With r2SCAN meta-GGA, we obtain for Al on Ga's site next to a vacancy of O in InGaZnO4 [P2/m] (Ga and Zn ordered in rows, charge +2, on the O site with 1 Ga at 1.94 Å and 3 In at 2.21 to 2.23 Å) (remark: such values missed their lab check, which had only other elements) an initial-state In 3d core-level shift ΔEB with respect to the perfect crystal for the atom at 3.1 Å from the defect centre of 0.90 eV, an In 3d ΔBE (initial state, defective minus perfect crystal, 2-atom average at 3.2 Å from the defect center) of 0.98 eV, a Ga 2p ΔBE (initial state, defective minus perfect crystal, 2-atom average at 3.3 Å from the defect center) of 0.55 eV, a Zn 2p ΔBE (initial state, defective minus perfect crystal, 2-atom average at 4.0 Å from the defect center) of 0.88 eV and an initial-state Ga 2p core-level shift ΔEB with respect to the perfect crystal for the atom at 4.0 Å from the defect centre of 0.89 eV.
With PBE0-D3(BJ) on r²SCAN+rVV10 geometries, we obtain for one Ar atom in hydrogenated a-Si containing 10 atomic percent hydrogen (represented by H12Si108) (at the bottleneck of one cell, 11-membered Si ring, centered 1.8 Å from the nearest atom of the unperturbed glass, shortest contact Ar–H 2.40 Å) (remark: not checked against measurements; a learned potential made the glass; bonds of the glass change) a gas permeation barrier, taken as the maximum insertion energy along the easiest path through the glass with respect to the free gas of 3.88 eV and a diffusion barrier (highest point on the lowest-barrier path through the glass, relative to the lowest-energy site) of 4.09 eV.